Relaxed structures from a DFT study of SiCl4 adsorbed on Si-terminated tetragonal WSi2(112) precovered with 18.5 W per nm²

They can include metastable forms and reference structures, such as a clean host or a free molecule. Learned potentials proposed many of the starting structures, and made any amorphous part.

A slab (Cl4Si61W47), relaxed in rev-vdW-DF2 with the first 48 atoms held:
112
Lattice="12.8777 0 0 -3.2607 9.6582 0 0 0 30" pbc="T T F"
Si 3.079 3.092 6
Si 9.518 3.092 6
Si -0.154 6.311 6
Si 6.285 6.311 6
Si 3.051 9.531 6
Si 9.49 9.531 6
Si 5.51 2.3 6.67
Si 11.949 2.3 6.67
Si 2.276 5.519 6.67
Si 8.715 5.519 6.67
Si -0.957 8.739 6.67
Si 5.482 8.739 6.67
W 1.479 1.485 7.321
W 7.918 1.485 7.321
W 4.685 4.705 7.321
W 11.124 4.705 7.321
W 1.451 7.924 7.321
W 7.89 7.924 7.321
Si 3.887 0.671 7.973
Si 10.326 0.671 7.973
Si 0.654 3.89 7.973
Si 7.093 3.89 7.973
Si 3.86 7.109 7.973
Si 10.299 7.109 7.973
Si 3.085 3.098 8.643
Si 9.524 3.098 8.643
Si -0.148 6.317 8.643
Si 6.29 6.317 8.643
Si 3.057 9.537 8.643
Si 9.496 9.537 8.643
W 5.493 2.283 9.294
W 11.932 2.283 9.294
W 2.26 5.503 9.294
W 8.699 5.503 9.294
W -0.973 8.722 9.294
W 5.465 8.722 9.294
Si 1.462 1.468 9.946
Si 7.901 1.468 9.946
Si 4.668 4.688 9.946
Si 11.107 4.688 9.946
Si 1.435 7.907 9.946
Si 7.874 7.907 9.946
Si 3.893 0.676 10.616
Si 10.332 0.676 10.616
Si 0.66 3.896 10.616
Si 7.099 3.896 10.616
Si 3.866 7.115 10.616
Si 10.304 7.115 10.616
W 3.071 3.083 11.296
W 9.509 3.079 11.275
W -0.155 6.303 11.302
W 6.269 6.308 11.272
W 3.051 9.518 11.315
W 9.477 9.536 11.305
Si 5.503 2.284 11.924
Si 8.713 5.524 11.867
Si -0.97 8.727 11.943
Si 11.912 2.278 11.962
Si 2.248 5.482 11.966
Si 5.446 8.7 11.953
Si 1.459 1.484 12.614
Si 7.928 1.46 12.621
Si 4.685 4.691 12.584
Si 11.103 4.7 12.552
Si 1.454 7.919 12.593
Si 7.873 7.915 12.577
W 3.912 0.662 13.194
W 7.126 3.937 13.166
W 10.292 7.15 13.209
W 10.319 0.677 13.268
W 0.646 3.893 13.279
W 3.86 7.073 13.273
Si 3.054 3.109 13.932
Si -0.146 6.267 13.913
Si 9.42 9.537 13.939
Si 9.477 3.033 13.968
Si 6.249 6.307 13.96
Si 3.082 9.493 13.991
Si 8.667 5.63 14.377
Si 5.863 2.361 14.593
Si 5.423 8.622 14.641
Si -0.912 8.857 14.617
Si 11.853 2.352 14.724
Si 2.137 5.428 14.787
W 10.981 4.764 15.117
W 1.397 1.569 15.234
W 4.815 4.641 15.19
W 7.837 7.852 15.23
W 1.442 7.996 15.194
W 8.021 1.334 15.358
W 3.921 1.495 15.862
W 7.791 3.874 16.038
W 10.502 0.613 16.083
W 3.765 6.874 16.194
W 0.382 3.966 16.316
W -0.796 6.886 16.335
W -2.791 8.979 16.395
W 6.546 6.096 16.731
W 9.285 6.171 16.736
W 2.989 9.485 16.768
W 10.303 3.051 16.867
W 3.008 3.887 16.851
W 5.461 8.525 17.118
W 5.796 2.65 17.21
W -0.238 9.236 17.252
W -0.334 1.668 17.382
W 1.487 6.124 17.459
Cl 4.22 3.705 18.901
Si 5.79 0.715 18.952
Cl 3.526 0.221 19.533
Cl 1.456 6.363 19.707
Cl 6.525 0.67 20.897

A slab (Cl4Si61W47), relaxed in rev-vdW-DF2 with the first 48 atoms held:
112
Lattice="12.8777 0 0 -3.2607 9.6582 0 0 0 30" pbc="T T F"
Si 3.079 3.092 6
Si 9.518 3.092 6
Si -0.154 6.311 6
Si 6.285 6.311 6
Si 3.051 9.531 6
Si 9.49 9.531 6
Si 5.51 2.3 6.67
Si 11.949 2.3 6.67
Si 2.276 5.519 6.67
Si 8.715 5.519 6.67
Si -0.957 8.739 6.67
Si 5.482 8.739 6.67
W 1.479 1.485 7.321
W 7.918 1.485 7.321
W 4.685 4.705 7.321
W 11.124 4.705 7.321
W 1.451 7.924 7.321
W 7.89 7.924 7.321
Si 3.887 0.671 7.973
Si 10.326 0.671 7.973
Si 0.654 3.89 7.973
Si 7.093 3.89 7.973
Si 3.86 7.109 7.973
Si 10.299 7.109 7.973
Si 3.085 3.098 8.643
Si 9.524 3.098 8.643
Si -0.148 6.317 8.643
Si 6.29 6.317 8.643
Si 3.057 9.537 8.643
Si 9.496 9.537 8.643
W 5.493 2.283 9.294
W 11.932 2.283 9.294
W 2.26 5.503 9.294
W 8.699 5.503 9.294
W -0.973 8.722 9.294
W 5.465 8.722 9.294
Si 1.462 1.468 9.946
Si 7.901 1.468 9.946
Si 4.668 4.688 9.946
Si 11.107 4.688 9.946
Si 1.435 7.907 9.946
Si 7.874 7.907 9.946
Si 3.893 0.676 10.616
Si 10.332 0.676 10.616
Si 0.66 3.896 10.616
Si 7.099 3.896 10.616
Si 3.866 7.115 10.616
Si 10.304 7.115 10.616
W 3.068 3.076 11.302
W 9.508 3.086 11.272
W -0.156 6.309 11.303
W 6.269 6.305 11.287
W 3.053 9.519 11.297
W 9.477 9.533 11.321
Si 5.498 2.283 11.908
Si 8.706 5.527 11.876
Si 5.452 8.703 11.935
Si 11.917 2.281 11.953
Si 2.257 5.478 11.956
Si -0.972 8.733 11.963
Si 11.106 4.707 12.537
Si 1.463 1.49 12.639
Si 7.925 1.464 12.594
Si 4.676 4.679 12.598
Si 1.461 7.922 12.575
Si 7.87 7.919 12.579
W 3.934 0.667 13.225
W 10.313 0.682 13.25
W 7.109 3.929 13.164
W 10.291 7.157 13.237
W 0.647 3.898 13.271
W 3.852 7.079 13.258
Si -0.113 6.284 13.895
Si 9.479 3.035 13.951
Si 3.055 3.073 13.976
Si 6.222 6.28 13.995
Si 3.097 9.501 13.974
Si 9.434 9.551 13.967
Si 8.667 5.654 14.401
Si 5.773 2.288 14.523
Si 5.432 8.632 14.584
Si 11.885 2.38 14.698
Si -0.874 8.939 14.731
Si 2.223 5.429 14.755
W 10.969 4.776 15.078
W 4.831 4.571 15.236
W 7.81 7.856 15.224
W 1.512 7.993 15.162
W 1.388 1.589 15.267
W 8.005 1.312 15.355
W 7.768 3.884 15.92
W 10.56 0.626 16.018
W 3.927 1.413 16.024
W 0.419 4.088 16.232
W -0.933 6.887 16.237
W 3.838 6.888 16.214
W -2.886 8.868 16.455
W 2.971 9.581 16.748
W 10.377 3.032 16.82
W 2.92 4.008 16.846
W 6.52 6.103 16.797
W 9.27 6.268 16.835
W 5.483 8.632 17.041
W 5.87 2.642 17.067
W 1.559 6.417 17.334
W -0.27 1.88 17.413
W -0.118 9.016 17.37
Cl 7.94 6.137 18.844
Si -2.213 9.15 18.772
Cl 1.261 7.952 19.191
Cl 0.478 1.762 19.66
Cl -2.729 8.233 20.569

A slab (Cl4Si61W47), relaxed in rev-vdW-DF2 with the first 48 atoms held:
112
Lattice="12.8777 0 0 -3.2607 9.6582 0 0 0 30" pbc="T T F"
Si 3.079 3.092 6
Si 9.518 3.092 6
Si -0.154 6.311 6
Si 6.285 6.311 6
Si 3.051 9.531 6
Si 9.49 9.531 6
Si 5.51 2.3 6.67
Si 11.949 2.3 6.67
Si 2.276 5.519 6.67
Si 8.715 5.519 6.67
Si -0.957 8.739 6.67
Si 5.482 8.739 6.67
W 1.479 1.485 7.321
W 7.918 1.485 7.321
W 4.685 4.705 7.321
W 11.124 4.705 7.321
W 1.451 7.924 7.321
W 7.89 7.924 7.321
Si 3.887 0.671 7.973
Si 10.326 0.671 7.973
Si 0.654 3.89 7.973
Si 7.093 3.89 7.973
Si 3.86 7.109 7.973
Si 10.299 7.109 7.973
Si 3.085 3.098 8.643
Si 9.524 3.098 8.643
Si -0.148 6.317 8.643
Si 6.29 6.317 8.643
Si 3.057 9.537 8.643
Si 9.496 9.537 8.643
W 5.493 2.283 9.294
W 11.932 2.283 9.294
W 2.26 5.503 9.294
W 8.699 5.503 9.294
W -0.973 8.722 9.294
W 5.465 8.722 9.294
Si 1.462 1.468 9.946
Si 7.901 1.468 9.946
Si 4.668 4.688 9.946
Si 11.107 4.688 9.946
Si 1.435 7.907 9.946
Si 7.874 7.907 9.946
Si 3.893 0.676 10.616
Si 10.332 0.676 10.616
Si 0.66 3.896 10.616
Si 7.099 3.896 10.616
Si 3.866 7.115 10.616
Si 10.304 7.115 10.616
W 3.07 3.082 11.296
W 9.509 3.078 11.274
W -0.153 6.307 11.306
W 6.269 6.309 11.273
W 3.048 9.518 11.311
W 9.476 9.533 11.306
Si 5.5 2.279 11.917
Si 8.713 5.524 11.86
Si -0.966 8.73 11.944
Si 11.914 2.276 11.956
Si 2.252 5.486 11.966
Si 5.439 8.701 11.951
Si 11.108 4.699 12.537
Si 1.466 1.485 12.611
Si 7.919 1.454 12.619
Si 4.679 4.691 12.582
Si 1.462 7.924 12.615
Si 7.87 7.917 12.577
W 3.924 0.661 13.214
W 7.124 3.937 13.156
W 10.301 7.149 13.209
W 10.313 0.682 13.267
W 0.652 3.898 13.273
W 3.849 7.078 13.274
Si -0.121 6.28 13.909
Si 6.25 6.308 13.948
Si 9.428 9.526 13.94
Si 9.474 3.031 13.974
Si 3.059 3.092 13.959
Si 3.069 9.493 14.052
Si 8.672 5.635 14.359
Si 5.814 2.361 14.546
Si 5.416 8.615 14.623
Si -0.921 8.857 14.631
Si 11.867 2.346 14.694
Si 2.175 5.435 14.777
W 10.995 4.764 15.084
W 1.4 1.539 15.219
W 4.823 4.666 15.19
W 7.826 7.851 15.228
W 1.449 8.04 15.266
W 7.984 1.312 15.37
W 3.927 1.452 15.921
W 7.77 3.887 15.994
W 10.507 0.625 16.054
W 0.412 3.972 16.239
W -0.839 6.878 16.311
W 3.723 6.89 16.27
W -2.836 8.94 16.417
W 6.506 6.088 16.74
W 9.258 6.149 16.721
W 10.294 3.066 16.83
W 2.979 3.869 16.787
W 3.01 9.567 16.89
W 5.852 2.643 17.137
W 5.478 8.55 17.079
W -0.325 1.667 17.328
W -0.323 9.181 17.289
W 1.467 6.054 17.419
Cl 6.412 1.277 19.02
Cl -0.036 9.3 19.663
Cl 1.207 6.051 19.816
Si 1.993 8.194 20.485
Cl 1.304 8.049 22.475

A slab (Cl4Si61W47), relaxed in rev-vdW-DF2 with the first 48 atoms held:
112
Lattice="12.8777 0 0 -3.2607 9.6582 0 0 0 30" pbc="T T F"
Si 3.079 3.092 6
Si 9.518 3.092 6
Si -0.154 6.311 6
Si 6.285 6.311 6
Si 3.051 9.531 6
Si 9.49 9.531 6
Si 5.51 2.3 6.67
Si 11.949 2.3 6.67
Si 2.276 5.519 6.67
Si 8.715 5.519 6.67
Si -0.957 8.739 6.67
Si 5.482 8.739 6.67
W 1.479 1.485 7.321
W 7.918 1.485 7.321
W 4.685 4.705 7.321
W 11.124 4.705 7.321
W 1.451 7.924 7.321
W 7.89 7.924 7.321
Si 3.887 0.671 7.973
Si 10.326 0.671 7.973
Si 0.654 3.89 7.973
Si 7.093 3.89 7.973
Si 3.86 7.109 7.973
Si 10.299 7.109 7.973
Si 3.085 3.098 8.643
Si 9.524 3.098 8.643
Si -0.148 6.317 8.643
Si 6.29 6.317 8.643
Si 3.057 9.537 8.643
Si 9.496 9.537 8.643
W 5.493 2.283 9.294
W 11.932 2.283 9.294
W 2.26 5.503 9.294
W 8.699 5.503 9.294
W -0.973 8.722 9.294
W 5.465 8.722 9.294
Si 1.462 1.468 9.946
Si 7.901 1.468 9.946
Si 4.668 4.688 9.946
Si 11.107 4.688 9.946
Si 1.435 7.907 9.946
Si 7.874 7.907 9.946
Si 3.893 0.676 10.616
Si 10.332 0.676 10.616
Si 0.66 3.896 10.616
Si 7.099 3.896 10.616
Si 3.866 7.115 10.616
Si 10.304 7.115 10.616
W 3.071 3.082 11.299
W 9.508 3.08 11.273
W -0.153 6.308 11.307
W 6.266 6.309 11.277
W 3.051 9.517 11.305
W 9.477 9.532 11.305
Si 5.5 2.284 11.909
Si 8.709 5.524 11.859
Si -0.965 8.733 11.936
Si 11.913 2.276 11.959
Si 2.251 5.482 11.963
Si 5.443 8.7 11.951
Si 11.107 4.699 12.542
Si 1.463 1.488 12.611
Si 7.92 1.458 12.61
Si 4.678 4.688 12.592
Si 1.457 7.924 12.6
Si 7.869 7.918 12.575
W 3.927 0.665 13.216
W 7.114 3.935 13.162
W 10.304 7.153 13.212
W 10.312 0.681 13.274
W 0.653 3.9 13.271
W 3.847 7.077 13.279
Si 9.476 3.037 13.946
Si -0.133 6.272 13.915
Si 9.428 9.536 13.934
Si 3.059 3.089 13.952
Si 6.237 6.298 13.966
Si 3.077 9.489 13.998
Si 8.669 5.655 14.352
Si 5.788 2.318 14.516
Si 5.42 8.614 14.637
Si -0.925 8.861 14.616
Si 11.845 2.342 14.717
Si 2.184 5.415 14.776
W 10.977 4.755 15.093
W 1.392 1.55 15.21
W 4.829 4.618 15.232
W 7.828 7.862 15.213
W 1.456 8.032 15.232
W 7.982 1.324 15.359
W 3.899 1.516 15.974
W 7.89 3.904 15.987
W 10.49 0.61 16.085
W 0.406 3.991 16.234
W 3.745 6.885 16.234
W -0.865 6.884 16.312
W -2.831 8.957 16.417
W 6.518 6.111 16.733
W 9.243 6.188 16.735
W 2.931 3.9 16.848
W 2.95 9.633 16.767
W 10.32 3.054 16.868
W 5.884 2.688 17.063
W 5.395 8.585 17.104
W -0.302 1.665 17.33
W -0.319 9.175 17.264
W 1.468 6.127 17.382
Cl 0.223 9.371 19.7
Cl 1.448 6.109 19.844
Cl -1.862 6.779 20.499
Si 0.027 7.492 20.713
Cl 0.474 7.809 22.687

A slab (Cl4Si61W47), relaxed in rev-vdW-DF2 with the first 48 atoms held:
112
Lattice="12.8777 0 0 -3.2607 9.6582 0 0 0 30" pbc="T T F"
Si 3.079 3.092 6
Si 9.518 3.092 6
Si -0.154 6.311 6
Si 6.285 6.311 6
Si 3.051 9.531 6
Si 9.49 9.531 6
Si 5.51 2.3 6.67
Si 11.949 2.3 6.67
Si 2.276 5.519 6.67
Si 8.715 5.519 6.67
Si -0.957 8.739 6.67
Si 5.482 8.739 6.67
W 1.479 1.485 7.321
W 7.918 1.485 7.321
W 4.685 4.705 7.321
W 11.124 4.705 7.321
W 1.451 7.924 7.321
W 7.89 7.924 7.321
Si 3.887 0.671 7.973
Si 10.326 0.671 7.973
Si 0.654 3.89 7.973
Si 7.093 3.89 7.973
Si 3.86 7.109 7.973
Si 10.299 7.109 7.973
Si 3.085 3.098 8.643
Si 9.524 3.098 8.643
Si -0.148 6.317 8.643
Si 6.29 6.317 8.643
Si 3.057 9.537 8.643
Si 9.496 9.537 8.643
W 5.493 2.283 9.294
W 11.932 2.283 9.294
W 2.26 5.503 9.294
W 8.699 5.503 9.294
W -0.973 8.722 9.294
W 5.465 8.722 9.294
Si 1.462 1.468 9.946
Si 7.901 1.468 9.946
Si 4.668 4.688 9.946
Si 11.107 4.688 9.946
Si 1.435 7.907 9.946
Si 7.874 7.907 9.946
Si 3.893 0.676 10.616
Si 10.332 0.676 10.616
Si 0.66 3.896 10.616
Si 7.099 3.896 10.616
Si 3.866 7.115 10.616
Si 10.304 7.115 10.616
W 3.071 3.081 11.299
W 9.508 3.08 11.273
W -0.153 6.308 11.307
W 6.266 6.309 11.277
W 3.051 9.517 11.305
W 9.477 9.532 11.305
Si 5.5 2.284 11.909
Si 8.709 5.524 11.859
Si -0.964 8.733 11.936
Si 11.913 2.276 11.959
Si 2.251 5.482 11.963
Si 5.443 8.7 11.951
Si 11.107 4.699 12.543
Si 1.464 1.488 12.61
Si 7.921 1.458 12.611
Si 4.679 4.688 12.592
Si 1.458 7.924 12.6
Si 7.869 7.918 12.575
W 3.927 0.664 13.216
W 7.115 3.935 13.162
W 10.304 7.153 13.211
W 10.312 0.681 13.275
W 0.653 3.9 13.271
W 3.847 7.077 13.279
Si 9.476 3.036 13.947
Si -0.133 6.272 13.915
Si 9.429 9.535 13.934
Si 3.06 3.089 13.952
Si 6.237 6.298 13.966
Si 3.077 9.489 13.998
Si 8.67 5.655 14.352
Si 5.791 2.317 14.516
Si 5.42 8.614 14.637
Si -0.925 8.86 14.617
Si 11.846 2.342 14.718
Si 2.185 5.415 14.775
W 10.977 4.755 15.094
W 1.393 1.55 15.21
W 4.831 4.617 15.232
W 7.829 7.863 15.212
W 1.456 8.032 15.232
W 7.984 1.323 15.361
W 3.901 1.516 15.974
W 7.892 3.905 15.988
W 10.491 0.61 16.085
W 0.407 3.992 16.234
W 3.748 6.884 16.231
W -0.865 6.883 16.314
W -2.831 8.957 16.418
W 6.519 6.111 16.733
W 9.244 6.189 16.735
W 2.932 3.899 16.848
W 2.95 9.631 16.767
W 10.322 3.052 16.869
W 5.885 2.688 17.063
W 5.394 8.586 17.104
W -0.3 1.666 17.331
W -0.317 9.174 17.263
W 1.472 6.129 17.379
Cl 0.244 9.376 19.697
Cl 1.463 6.112 19.842
Cl -1.838 6.791 20.512
Si 0.053 7.498 20.713
Cl 0.523 7.816 22.682
